Computed values

Task: estimate the HSE result for C$_{2}$SiGe$_{5}$ [Pm].
Answer: density of states within about 0.4 eV of the Fermi level 0.025 states/eV per atom